Calculated properties

1. Cd2Zn2Se3Te [Pm, no. 6], +6.75% shear strain between [001] and [010]: HSE06 computed energy gap 1.6 eV